First-principles data

* BaNiO3 (barium nickelate) in No. 185, temperature: 300: r2SCAN κL along c at 300 K (r2SCAN-BTE) 37.59 W m-1 K-1
* IrB2 (iridium diboride) in No. 59: HSE06 magnetic moment per atom 0.0 μB/atom
* Zn4Si10O23F2 in C2: HSE06 calculated minimum vertical gap between the valence and conduction bands 5.88 eV
* ZrCuSiAs-type LaMnAsO: r2SCAN bulk modulus B 73 GPa